DFT results

| Formula | Space group | Method | Remark | Highest zone-center phonon [cm⁻¹] |
|---|---|---|---|---|
| K2NaBi | P63/mmc | PET-MAD-S 1.6 (machine-learned potential) | without LO-TO splitting | 147 |